[HSE12s] K₂MoBr₆ (R3̄): magnetic moment per atom = 0.22 μB/atom
[SCAN] BeCuAuSiSe₄ (I4̄): formation energy from the elements = -0.34 eV per atom
[PET-MAD-S 1.6 (machine-learned potential)] In₂S₂Te (I4₁md): elastic modulus C44 = 13.14 GPa, ν (Hill average) = 0.236, polycrystalline longitudinal elastic wave velocity vl = 2.825 km s⁻¹, polycrystalline shear wave velocity = 1.661 km s⁻¹, Debye temperature (elastic) = 173.1 K
[vdW-DF-C09] Hf₂CrN₃ (Immm): magnetic moment per atom = 0.38 μB/atom
[BLYP] Rb2Mg2PSb (P4mm) (remark: doubtful): static dielectric constant ε0 = 14.1
[HSE12] cadmium(II) selenide (P4₂/mnm), [110]–[001] shear strain: +1.2%: lowest ω_opt(Γ) (< 0 if imaginary) = 17.41 1/cm
[evGW0@PBEsol] Au₃NbSeTe₃ (R3m): calculated E_gap = 1.43 eV
[r2SCAN] In3WTe2 (I4/mmm) (remark: without LO-TO splitting): ω_max(Γ) = 232 1/cm